{"formula": "F-43m BP containing 6.7×10²⁰ cm⁻³ of Ge_B defects (1.56% of B sites)", "case": "periodically repeated neutral dopants, lattice constants fixed at the undoped r2SCAN values, no SOC", "xc": "LAK on r²SCAN geometries", "remark": "the same calculation in HSE06 missed its lab check", "calculated shift in bandgap energy from the undoped to the doped crystal (host-like band edges) [eV]": -0.057}
{"formula": "reaction Ni(EtCp)2(g) + 2 SiH4(g) → NiSi2(s) + 2 cyclo[C(CHCH3)CHCHCHCH](g) + 5 H2(g)", "xc": "optB88-vdW//rev-vdW-DF2", "remark": "this method missed its lab check, putting depositions too far uphill", "electronic contribution to the reaction energy [eV]": 0.26, "Gibbs reaction energy at 200 °C, all gases at 1 bar each [eV]": -2.47, "Gibbs reaction energy at 300 °C, all gases at 1 bar each [eV]": -2.95, "Gibbs reaction energy at 400 °C, all gases at 1 bar each [eV]": -3.45}
{"formula": "amorphous Si3N4 at surface coverages of 4.3 nm⁻² for NH2 and 4.3 nm⁻² for NH", "case": "band of the symmetric N-H stretch of hydrogen-bonded NH2 bonded to Si (one mode per cell) at the reacting site before the step N-H* + Hf(NMe2)4 → N-Hf(NMe2)3* + HNMe2, in-plane cell area of 1.2 nm²", "xc": "r²SCAN+rVV10", "remark": "not checked against measurements; one small patch, and a learned potential made the glass", "infrared band strength per cell for out-of-plane polarisation [km/mol]": 2.3}
{"formula": "ruthenium replacing one tantalum atom 0.6 Å below the nitrogen-terminated (10-11) face of ε-phase TaN", "xc": "BEEF-vdW on rescaled rev-vdW-DF2 geometries", "remark": "the same calculation in rev-vdW-DF2 missed its lab check on pure metals", "substitutional formation energy E_form (Ru supplied by solid ruthenium, Ta removed to solid tantalum) [eV]": 1.88, "segregation energy relative to the equivalent site 3.7 Å below the surface (negative if this site is favored) [eV]": -2.17}
{"formula": "an O vacancy near the interface of amorphous ZrO2 on amorphous Al2O3", "case": "0.1 Å into the amorphous Al2O3 from interface 1, at a site bonded to 2 Al + 1 Zr", "xc": "HSE06", "remark": "one site in one model; a metastable level; this method missed its lab check; includes rebonding", "energy of the vertical +1 → 0 charge transition level measured from the valence band edge of amorphous ZrO2 [eV]": 5.17, "ionic relaxation energy in charge state 0 after a vertical transition from charge state +1 [eV]": 1.69, "energy of the vertical 0 → +1 charge transition level measured from the valence band edge of amorphous ZrO2 [eV]": 1.47, "ionic relaxation energy in charge state +1 after a vertical transition from charge state 0 [eV]": 2.01, "mass-weighted displacement ΔQ between charge states +1 and 0 [amu^½ Å]": 8.5}
{"formula": "4H-SiC", "sg": "#186", "case": "defect pair of B at the C position and Mg at the Si position, 4H polytype, charge -1, on the C site with 4 Si at 1.89 Å and the Si site with 4 C at 1.89 to 1.90 Å, atom: B with 3 Si at 1.91 to 1.92 Å and 1 Mg at 2.31 Å, part of the defect", "xc": "r²SCAN ΔSCF", "remark": "such values missed their lab check, which had only other elements", "initial-state B 1s binding-energy shift with respect to the B_Si defect with charge -1 [eV]": -1.42}
{"formula": "wurtzite ZnO", "sg": "P63mc", "case": "Cu on Zn's site next to Si on Zn's site, charge +2, C1 symmetry, local vibrational mode: the 3rd highest of 4, mainly a stretch of O-Si", "xc": "r2SCAN", "remark": "its lab check passed, but had no case like this", "Δω_harm (²⁸Si→³⁰Si at defect Si) [cm⁻¹]": -11.9, "harmonic isotopic shift on replacing ¹⁶O with ¹⁸O at a site 1.67 Å from the defect's Si [cm⁻¹]": -10.9}
{"formula": "In-Ga-Zn oxide (amorphous, 1:1:4 metal atomic ratio)", "case": "O atom (bonded to 1 In and 3 Zn; 2.75 Å from the defect) at an O vacancy holding one H (charge +1; as H on metal; the missing O was bonded to 1 In and 3 Zn; nearest metals Zn at 1.8 Å, Zn at 1.8 Å, Zn at 2.0 Å, In at 2.4 Å and Ga at 3.6 Å)", "xc": "LAK on r²SCAN geometries", "remark": "such values missed their lab check; a learned potential made the glass", "nuclear quadrupole coupling constant C_Q of ¹⁷O [MHz]": 3.71}
{"formula": "indium zinc oxide (amorphous, 1 In per 3 Zn)", "case": "O atom (bonded to 1 In and 3 Zn; 2.78 Å from the defect) at an O vacancy (charge 0; the missing O was bonded to 2 In and 1 Zn; nearest metals In at 2.0 Å, In at 2.1 Å, Zn at 2.6 Å, Zn at 2.8 Å and Zn at 3.4 Å)", "xc": "r2SCAN", "remark": "such values missed their lab check; a learned potential made the glass; it may ionize in a larger cell", "nuclear quadrupole coupling constant C_Q of ¹⁷O [MHz]": -2.46, "asymmetry parameter of the nuclear quadrupole interaction": 0.87}
{"formula": "gallium zinc oxide (amorphous, 1 Ga per 1 Zn)", "case": "O atom (bonded to 2 Ga and 2 Zn at 1.89 to 2.09 Å), sample 4, generated by quenching, no defect introduced", "xc": "r²SCAN with semicore states", "remark": "such values missed their lab check; a learned potential made the glass", "nuclear quadrupole coupling constant C_Q of ¹⁷O [MHz]": -2.58}
{"formula": "bixbyite In2O3", "case": "Cd at the In position, charge +1, spin 1, on the In site with 6 O at a mean 2.19 Å, about C2 symmetry, nucleus: O with 3 In at 2.19 to 2.29 Å and 1 Cd at 2.36 Å, with the most spin, mean of 2 alike", "xc": "PBEsol on HSE06 geometries", "remark": "a lower, rearranged state exists", "¹⁷O hyperfine coupling (Axx + Ayy + Azz)/3 [MHz]": -7.76, "electron–nuclear dipolar coupling constant T for ¹⁷O (A∥ = A_iso + 2T) [MHz]": -28.2, "CQ(¹⁷O) [MHz]": -4.83, "site spin magnetisation (Voronoi-cell integration) [electrons]": 0.376}
{"formula": "ordered Hf0.5Zr0.5O2", "sg": "#7", "case": "defect pair of Sc at the Hf position and Ti at the Hf position, polar orthorhombic phase, Hf and Zr in alternate (001) planes, charge 0, spin 1/2, about C1 symmetry, nucleus: Sc with 7 O at 2.10 to 2.32 Å, part of the defect, 2.16 Å from the atom with the most spin", "xc": "r²SCAN on HSE06 geometries", "remark": "not checked against measurements; a lower, rearranged state exists; the sign means little, as η is near 1", "nuclear quadrupole coupling constant of ⁴⁵Sc [MHz]": -9.78}
{"formula": "AlCl2I* on Al/Cu-terminated θ-CuAl2(101)", "xc": "r²SCAN+rVV10//rev-vdW-DF2", "remark": "the same calculation in rev-vdW-DF2 missed its lab check on binding energies", "Gibbs adsorption energy within the harmonic approximation at 200 °C and 10 Pa [eV]": -0.61, "Gibbs adsorption energy within the harmonic approximation at 300 °C and 10 Pa [eV]": -0.36, "Gibbs adsorption energy within the harmonic approximation at 400 °C and 10 Pa [eV]": -0.10}
{"formula": "reaction W(C6H6)2* → W(cyclo[CCHCHCHCHCH])(C6H6)* + H* on W(110)", "xc": "harmonic transition-state theory on RPBE//rev-vdW-DF2", "remark": "an adsorbate's ring lies on the surface, and has nearly left its metal", "log10 of the reverse rate constant in s⁻¹ at 300 °C, per site at unit coverages": -24.4}
{"formula": "rhombohedral LaAlO3", "sg": "#167", "case": "defect pair of Sr at the La position and H in an interstitial position, charge 0, C1 symmetry, local vibrational mode: the highest of 3, mainly a stretch of O-H", "xc": "HSE06 at r²SCAN's lattice", "remark": "rough, as the stretch pulls hard on its neighbours", "harmonic vibrational frequency [cm⁻¹]": 3382}
{"formula": "reaction Ti(N(CH3)2)2Cl2* + Si* → Ti(N(CH3)2)2Cl* + SiCl* on Si-terminated C49-TiSi2(021) (axes a < c < b)", "xc": "rev-vdW-DF2", "remark": "this method missed its lab check", "transition-state energy relative to the separately adsorbed reactants [eV]": 0.52}